DFT results

At the DFT (PBE) level, MgMnO3 [Pm-3m] shows a mass density of 4.161 g/cm3, a mean nearest-neighbor separation of 2.005 Å, a length of lattice vector a of 3.703 Å and a ⟨d⟩ from the Mn site to its 6 NNs of 1.852 Å.